Calculated properties

- rhombohedral CaZn(CO3)2 (R32): HSE calculated band gap 5.88 eV
- monoclinic W9O24Cl5 (P2), non-spin-polarized: r²SCAN energy of formation -2.11 eV/atom